O vacancy close to the interface between SiO$_{2}$ and 4H-SiC(11$\bar{2}$0), within a-SiO$_{2}$, 0.6 Å beyond interface 1, first shell of 2 Si; HSE06 hybrid DFT (remark: one site in one model; this method missed its lab check); +2/+1 CTL referenced to the 4H-SiC VBM 0.00 eV; +2/+1 charge-transition level with respect to the 4H-SiC CBM, positive below it 3.13 eV; ε(+2/+1) − E$_{VBM}$, a-SiO$_{2}$ 2.39 eV; depth of the (+2/+1) defect level below the conduction band edge of amorphous SiO$_{2}$ 5.08 eV; +1/0 CTL referenced to the 4H-SiC VBM 0.13 eV; +1/0 charge-transition level with respect to the 4H-SiC CBM, positive below it 3.00 eV